1. F/Al(110) with 8.9 F atoms nm⁻² adsorbed on the originally clean surface, reaction F(g) → F(surface), periodic surface cell, 0.90 nm² in area: RPBE//r2SCAN+rVV10 (remark: r2SCAN+rVV10 missed its lab check; a rebuilt layer, which a real surface needn't reach) mean reaction energy (from zero up to this coverage) -5.24 eV
2. In_6/MgO(100) (clean surface), lowest-energy flat-lying configuration: r2SCAN+rVV10 shortest In-In distance within the cluster 2.92 Å, shortest distance to a surface O atom 2.48 Å, net Bader charge on the cluster -0.25 e, net Hirshfeld spin moment on the cluster 0.0 μB, adhesion energy against the free cluster frozen in this shape (positive if bound) 3.44 eV
3. Heusler InAg2Y, at the r2SCAN equilibrium geometry: HSE06 product ρλ of resistivity and mean free path (constant mean free path) 17.3 ×10⁻¹⁶ Ω m²
4. gas-phase DEA reaction HfCl3(O2CH) + e⁻ → HfCl2(O2CH) + Cl⁻: r2SCAN-D4//ωB97X-D3(BJ) (remark: not checked against measurements) thermochemical threshold energy at 0 K 1.63 eV
5. a 6-atom Ag cluster on bare wurtzite ZnO(10-10), lowest form found, unreacted with the surface: rev-vdW-DF2 (remark: the same calculation in r2SCAN+rVV10 missed its lab check) binding energy per atom against isolated adatoms (positive if bound) 0.85 eV, energy to detach one atom as an isolated adatom 0.95 eV, energy per atom relative to the bulk metal 0.77 eV, binding energy per atom against free atoms (positive if bound) 2.00 eV, energy to split into adsorbed clusters of 4 and 2 atoms 0.50 eV, energy to split into adsorbed clusters of 3 and 3 atoms 1.10 eV
6. clean Si(100)-p(2×2) with buckled dimers, surface Si atom (bonded to 3 Si, and to B of the adsorbate; 0.3 Å below the adsorbate-free surface's top heavy atom) beside reacted BF3 (split into BF2 (on Si) and F (on Si)), coverage 0.85 × 10¹⁴ cm⁻²: r2SCAN ΔSCF on r2SCAN+rVV10 geometries (remark: its lab check passed, but had no case like this; other products may be lower) core-level Si 2p3/2 binding energy (from the vacuum level of the adsorbate-free surface, calibrated to one measured line) 104.14 eV, core-level Si 2p3/2 binding-energy shift (relative to the substrate's own line) -0.10 eV, initial-state part of the Si 2p3/2 shift (relative to the substrate's own line) -0.33 eV, final-state (screening) part of the Si 2p3/2 shift (relative to the substrate's own line) 0.23 eV
7. gas-phase DEA reaction SnOCl2 + e⁻ → SnCl2 + O⁻: B2GP-PLYP-D3(BJ)//ωB97X-D3(BJ) (remark: not checked against measurements) thermochemical threshold energy at 0 K 0.89 eV
8. bare Ru(0001), reaction Hf(MeCp)2Me(OMe) → C14H19HfO* + H* (by C-H scission; Hf(MeCp)2Me(OMe) = methoxo(methyl)bis(methylcyclopentadienyl)hafnium) at a full inhibitor layer of pyridine (bound by pyridine → pyridine*; 2.5 per nm²), 1.57 nm² cell: rev-vdW-DF2//r2SCAN+rVV10 (remark: not checked against measurements; the inhibitors move aside, over an unknown barrier) transition-state energy (relative to the separated reactants) 0.63 eV, activation barrier (from the adsorbed state) 1.38 eV, shift of the transition-state energy by the inhibitor (inhibited less uninhibited surface, each at its best site) 2.36 eV, reaction energy (from the separated reactants to the adsorbed products) -0.47 eV
9. polar orthorhombic (Pca21) HfO2 with Ti on 6.25% of the cation sites, clamped to the polar phase's (001) plane at -1% biaxial strain, in its own lowest orientation, one quasi-random Hf30Ti2O64 cell: r2SCAN (remark: not checked against measurements) shortest edge of the pseudocubic cell 4.961 Å, middle edge of the pseudocubic cell 5.075 Å, longest edge of the pseudocubic cell 5.190 Å
10. a shorted capacitor of wurtzite Al0.67Sc0.33N (0001) between Pt(111) electrodes, 8 cation planes thick, ordered alloy with zigzag chains of the rarer cation, at -1% biaxial strain, fcc Pt strained to fit the film, abrupt single-domain model: LDA on r2SCAN+rVV10 geometries (remark: the same calculation in r2SCAN+rVV10 missed its lab check; includes any change in the interface's bonding) change in the electron barrier on polarization switching (pointing away from the electrode minus toward it) -0.32 eV
11. two-atom system of uncharged Xe and Os in free space, positive sign corresponds to δ+ on Os, lowest electronic state obtained: scalar-relativistic r2SCAN dipole moment (0.9 Å apart) -4.80 D, dipole moment (1 Å apart) -3.44 D, dipole moment (1.1 Å apart) -1.96 D, dipole moment (1.2 Å apart) -1.56 D, dipole moment (1.3 Å apart) -0.67 D, dipole moment (1.4 Å apart) -0.39 D
12. alpha-AlF3 (space group R-3c), interstitial Mg, with the pure elements as reservoirs: rev-vdW-DF2 with HSE06 band edges (remark: a lower state may be missing; an unsure finite-size correction; not checked against measurements) formation energy with Fermi level in mid gap -1.78 eV, most stable charge with Fermi level in mid gap 2 e
13. tetragonal HfSiO4 (space group I41/amd, no. 141), v_O–v_O complex, minimum-energy configuration at every charge state: HSE06 (remark: its two charges lie on unlike sites or axes; a charge isn't stable at this strain; not checked against measurements) transition level above the valence band top at -2% biaxial strain in the (001) plane (+4/+2) 3.297 eV
14. slab model of the tetragonal HfO2 (110) surface (P42/nmc, free-standing, 6 cation layers), indexed to lattice parameters 3.6, 3.6 and 5.2 Å, clean slab with relaxed in-plane lattice vectors, no symmetry breaking allowed, areas of the bulk-truncated slab: r2SCAN on r2SCAN+rVV10 geometries (remark: not checked against measurements; keeps its phase only while its symmetry is held) surface energy (mean of both faces) 1.93 J/m², energy relative to the bulk monoclinic (P21/c) phase 670.5 meV per cation, magnitude of the difference between its faces' vacuum levels 0.00 eV
15. TaN (space group P-6m2), free-standing 0.92 nm diameter [2-1-10] nanowire, 18 atoms per repeat, as Ta9N9, in a competing spin state with moments of up to 0.22 μB that sum to 0.29 μB: RPBE on rescaled r2SCAN geometries (remark: functionals differ widely on its moments) relative energy per 18-atom cell (above its spin state with moments of up to 0.55 μB that sum to 0.9 μB) 0.004 eV
16. interstitial H in amorphous InGaZnO4 of low density (4.75 g/cm³), 168-atom sample no. 4: HSE06 (relaxed in HSE06) + transition-state theory with r2SCAN prefactors (remark: a learned potential made the glass; the activation energy is too high, to judge by measurements) log10 of the defect's diffusivity in cm²/s (at 100 °C, Fermi level at the conduction band minimum, with trapping at charge -1) -19.8, log10 of the defect's diffusivity in cm²/s (at 200 °C, Fermi level at the conduction band minimum, with trapping at charge -1) -15.9, log10 of the defect's diffusivity in cm²/s (at 300 °C, Fermi level at the conduction band minimum, with trapping at charge -1) -13.4, log10 of the defect's diffusivity in cm²/s (at 400 °C, Fermi level at the conduction band minimum, with trapping at charge -1) -11.7